Computed values

amorphous SnO2 by r2SCAN (remark: a learned potential made the glass; not checked against measurements) => share of Sn atoms that are 4-coordinate 0 %, share of Sn atoms that are 5-coordinate 24 %, share of Sn atoms that are 6-coordinate 71 %, share of Sn atoms that are 7-coordinate 4 %